First-principles data

Within r2SCAN with HSE06 band edges, interstitial N in Mg3BN3 in P4/mmm (in the growth that favours it most) is found to have a defect formation energy of the -2 charge state for EF at the valence band edge of 3.81 eV and a defect formation energy of the -3 charge state for EF at the valence band edge of 4.92 eV.
a (101)-oriented PrTeCl surface in P4/nmm (outermost layer Te, subsurface Cl) was studied in r2SCAN+rVV10, where its Δz of surface Te (positive away from the slab center) equals 0.00 Å.
Within r2SCAN+rVV10, a (110)-oriented C₆H₁₂Cl₂GeSe₂ surface in Cmc2₁ (outermost layer Cl, subsurface Cl, Ge, H, CH₂, 2 H, H, C, CSe and H, from the bulk band edges) is found to have an EA of 3.2 eV.
An O vacancy (VO) in ZrCa₂O₄ in Pbam (Wyckoff site 4g, x = 0.23, y = 0.04, z = 0, growth conditions minimizing the defect's E_form) was studied in r2SCAN with HSE06 band edges (remark: further charges may be stable), where its defect formation energy of the +2 charge state for EF at the valence band edge equals -6.03 eV, its defect formation energy of the +1 charge state for EF at the valence band edge equals -2.84 eV and its defect formation energy of the 0 charge state for EF at the valence band edge equals 1.30 eV.
An O vacancy (Vac_{O}) in barium metavanadate in C222 (Wyckoff position 8l (0.17, 0.0, 0.7)) was studied in HSE (remark: further charges may be stable), where its transition level ε(2+/+) measured from the VBM equals 2.85 eV and its transition level ε(2+/+) measured down from the CBM equals 1.50 eV.
Within r²SCAN, a random alloy of Ti₃Si₀.₂₁₄Ge₀.₇₈₆C₂ in P6₃/mmc is found to have a volume per atom of 12 Å3/atom.
Within r2SCAN with HSE06 band edges, an O interstitial (Oᵢ) in TaLi₅O₅ in C2/m (in the growth environment that most promotes this defect) is found to have a formation energy for EF in the middle of the band gap of 0.74 eV.
La incorporated on the Ba sublattice (LaBa) in orthorhombic perovskite barium zirconium sulfide (in the growth environment that most promotes this defect) was studied in r2SCAN+rVV10 with HSE06 band edges, where its formation energy for EF in the middle of the band gap equals -0.91 eV.
Within r2SCAN+rVV10 with HSE06 band edges, O vacancy in Bi3B5O12 in Pnma (site 4c at 0.34 0.25 0.15) is found to have an unpaired-spin count for q = +2 of 0.00, an unpaired-spin count for q = 0 of 0.00, an unpaired-spin count for q = -1 of 1 and an unpaired-spin count for q = -2 of 0.00.
The H interstitial next to Cu incorporated on the Zn sublattice (Hᵢ–Cu_{Zn}) in zinc oxide was studied in PBE0, where its E_bind (energy cost of separating the pair) for (Cu_{Zn}-Hᵢ)• from Cu_{Zn}× + Hᵢ• equals 0.46 eV.
As on Se's site in AlSiSe3 in P-31m (in the growth that favours it most) was studied in r2SCAN+rVV10 with HSE06 band edges, where its formation energy for EF in the middle of the band gap equals 1.25 eV.
Within HSE, interstitial Pb in beta-PbO in Pbcm (remark: further charges may be stable) is found to have a transition level ε(+/0) measured from the VBM of 2.19 eV and a transition level ε(+/0) measured down from the CBM of 0.77 eV.
Within r2SCAN+rVV10 with HSE06 band edges, W incorporated on the Sb sublattice (WSb) in CuSbS₃ in R-3 (in the growth environment that most promotes this defect) is found to have a formation energy for EF in the middle of the band gap of 1.19 eV.
Within r²SCAN, a (010)-oriented ordered Rb₀.₅Li₀.₅F surface in C2/c (outermost layer 2 Rb, subsurface F) is found to have a surface energy of 0.3 J m⁻².
Within r2SCAN+rVV10, a random alloy of Sb0.25Bi0.75Te in P-3m1 is found to have a mixing energy of 0.5 meV atom⁻¹, an interaction parameter Ω of 0.005 eV per shared site, a mass per unit volume of 7.60 g/cm³ and a relative volume deviation from Vegard's law of 0.3 %.
Within r²SCAN, a (130)-oriented ZrHf₂N₄ surface in Cmcm (outermost layer N, subsurface Zr) is found to have a height of occupied surface states above the valence-band maximum (VBM) of 0.20 eV and a scalar surface stress ½ Tr f (positive if tensile) of 2.2 N/m.
Within r²SCAN, a (10-10)-oriented hexagonal terbium trihydride surface (outermost layer H, subsurface TbH₂) is found to have a surface energy of 1.1 J m⁻².
a (100)-oriented Al₃Fe₂Si surface in Fd-3m (outermost layer 4 Al, subsurface Al and, on the other side, outermost layer Al, subsurface 2 Fe) was studied in r²SCAN, where its avg. surface energy γs equals 1.69 J m⁻² and its mean tensile surface stress averaged over in-plane directions equals 0.8 N/m.
Within HSE, the (100) surface of SiO2 in I-43m (ending in half a plane of O over Si, from the bulk band edges) is found to have an EA of 4.1 eV. Experiment gives SiO2 (amorphous) an electron affinity of 0.9 eV (298 K).
The (10-11) surface of Al8C3N4 in R-3m (ending in Al over N, Al, C, Al, N, Al and C) was studied in r²SCAN, where its work function Φ equals 3.3 eV.
A neutral B vacancy (VB) in AlB2-type yttrium diboride (B-rich) was studied in r²SCAN, where its formation enthalpy equals 2.4 eV.
Bi incorporated on the S sublattice (BiS) in molybdenite (molybdenum disulfide) in P6₃/mmc was studied in r2SCAN+rVV10 with HSE06 band edges, where its unpaired-spin count for q = 0 equals 1 and its unpaired-spin count for q = -1 equals 0.00.
A dilute Ni solute in α-Sn₃Co was studied in r²SCAN (remark: it replaces Co), where its heat of solution ΔH_sol at the solubility limit equals 0.01 eV, its solute relaxation volume equals -1.9 Å³ per solute atom and its impurity moment μ_imp equals 0.1 Bohr magnetons.
Within r²SCAN, a neutral Ag vacancy (VAg) in AgCa in Cmcm (Ag-rich) is found to have a formation enthalpy of 0.8 eV.